Computed values

With DFT (r2SCAN), we obtain for AgC2N3 (Cmcm) (+1% uniaxial strain along [001]) a lattice constant b of 6.017 Å, a density of 3.352 g/cm³, a mean distance to the nearest neighbour of 1.332 Å, a shortest distance from Ag to its first shell of neighbours of 2.046 Å, a longest distance from Ag to its first shell of neighbours of 2.046 Å and a mean transverse strain of -0.387 %.

Calculations on AlVNb2O8 (No. 8) (without spin polarization) with DFT (r2SCAN) yield a lattice constant b of 3.817 Å, a lattice constant c of 6.546 Å, a density of 4.489 g/cm³ and a mean distance to the nearest neighbour of 1.875 Å.

With HSE06+D3, we obtain for AlSF (Amm2) (remark: doubtful: two programs disagree under rev-vdW-DF2) a lattice constant b of 5.883 Å.

Calculations on BiP (No. 12) (0.5 GPa) with DFT (r2SCAN) yield a lattice constant b of 3.261 Å, a lattice constant c of 6.461 Å, a density of 6.777 g/cm³, a mean distance to the nearest neighbour of 2.444 Å and a mean distance from the Bi site to its first shell of neighbours of 2.681 Å.

Calculations on PtAu2Ag4 (No. 65) with DFT-PBEsol (remark: doubtful) yield a lattice constant b of 19.96 Å.

With DFT-PBEsol, we obtain for ordered Sn0.25Si0.75O2 (No. 5) (+3% biaxial strain parallel to (001)) (remark: doubtful) a lattice constant b of 7.396 Å, a lattice constant c of 7.243 Å, a shortest distance from O to its first shell of neighbours of 1.616 Å and a strain normal to the (001) plane of 0.062 %.

Calculations on Pu (No. 70) (+3.6% biaxial strain parallel to (010)) with DFT (r2SCAN) yield a lattice constant b of 5.393 Å, a density of 22.58 g/cm³, a mean distance to the nearest neighbour of 2.419 Å, a shortest distance from Pu to its first shell of neighbours of 2.419 Å, a longest distance from Pu to its first shell of neighbours of 2.419 Å and a strain normal to the (010) plane of -3.263 %. In the lab, unstrained Pu (γ, Fddd) shows a density of 17.2 g/cm³.